First-principles data

Q: What does r2SCAN+rVV10 give for an As dopant on a S site in galena (PbS)?
A: The Bader charge on As for defect charge state q = -1 is -1.01 e.